DFT results

P vacancy point defect near the junction of InP(001) and In0.5Ga0.5As lattice-coherent with it in the plane, 5.2 Å from interface 1 on the InP side, site with 4 In neighbors by hybrid DFT (HSE06) (remark: one site in one model; one charge is only metastable; this method missed its lab check; includes rebonding) => ΔQ (+1/-1) 17.5 amu^½ Å
wurtzite GaN, P_N-Ca_Ga associate, total spin moment of 1 μB in the +2 charge state and 0 μB in the +1 charge state, with a metastable structure in the +2 charge state by hybrid DFT (HSE06) (remark: it has rearranged away from the named sites; one charge is never the lowest (negative U)) => ΔQ (+2/+1) 2.21 amu^½ Å, largest shift in atomic position between the relaxed +2 and +1 charge states 0.18 angstrom